DFT results

BaBi2O6 (P-31m) was studied in r²SCAN, where its mean electron effective mass equals 0.46 electron masses. Co7Ni (Fm-3m, No. 225) was studied in BEEF-vdW, where its density of states within about 0.2 eV of the Fermi level equals 1.199 states/eV per atom, its spin polarisation near the Fermi level equals -78.37 %, its shear modulus (Hill average) equals 88.34 GPa, its Young's modulus (Hill average) equals 231.4 GPa, its elastic constant C11 equals 259.8 GPa and its elastic constant C12 equals 174.1 GPa. Cu2Ga2SeTe3 (Cm, No. 8) was studied in GGA-PBEsol (remark: doubtful: it relaxed to a cell whose proportions differ from the given one's by over 8%), where its energy relative to the C2 order equals 25.15 meV/atom. Within N12, Zr2SiGeO8 (Pmma, No. 51) is found to have a mean electron effective mass of 0.53 electron masses. Within r²SCAN, BeCd3Te3S (R3m, No. 160) is found to have a hole mass (harmonic mean over directions) of 0.434 m_e. TiFeNiGa (F-43m, No. 216) was studied in r²SCAN (remark: not the ground state), where its elastic Debye temperature equals 477.0 K. Within HSE06+BSE, Cs3TeO3F3 (R3, No. 146) is found to have a binding energy of the lowest direct exciton of 2.542 eV and an energy of the lowest bright exciton of 3.111 eV. Within HSE, SrZn3Ga (I4mm, No. 107) (+1.5% biaxial strain in the (110) plane) is found to have a density of states within about 0.2 eV of the Fermi level of 0.356 states/eV per atom. Within r²SCAN, NaAlSiSe4 (I-4, No. 82) is found to have a volume of 26.3 Å³ per atom. Within PET-MAD-S 1.6 (machine-learned potential), Cs3RbBr4 (Im-3m, No. 229) is found to have a formation energy of -2.11 eV per atom. Within PET-OMat-S (machine-learned potential), Ti2Pd2GaSb (Ama2) is found to have a volume of 18.9 Å³ per atom. C6H8Cl2N2Ni (P2/c, No. 13) was studied in rMS-RPBEl, where its mean electron effective mass equals 2.48 electron masses.